reaction in which H<sub>2</sub>O<sub>2</sub> in water oxidizes the indium–phosphorus bond of the InP model cluster In(OH)<sub>2</sub>(H<sub>2</sub>O)-PH<sub>2</sub>, non-concerted oxidation, 1 mol dm⁻³ etchant, no further explicit water molecules by DLPNO-CCSD(T)/CBS//B3LYP-D4 plus ωB97M-V/SMD solvation (remark: this method missed its lab check; includes the metal's uptake of water; the metal may hold too few waters) -> Gibbs energy of the product complex relative to the separated reactants (25 °C) -330.5 kJ/mol